Simulation summary

ordered Mg0.5Cd0.25Zn0.25Se (space group I-4); r²SCAN; heat of formation: -1.1 eV per atom